At the DFT-r2SCAN level, monoclinic indium fluoride (001) (space group C2/m, no. 12) shows a surface energy of 0.06 J/m². At the r2SCAN+rVV10 level, orthorhombic Hg2InBr (010) (space group Cmcm, no. 63) shows a surface energy of 0.34 J/m². According to DFT-r2SCAN, the (111) surface of TiTaN (space group P2/m) has a surface energy of 2.59 J/m². When Cd (phase not stated) is measured, the mean surface energy is 0.67 J/m² (573 K). At the DFT-r2SCAN level, cubic cadmium (100) (space group Fm-3m, no. 225) shows a surface energy of 0.67 J/m².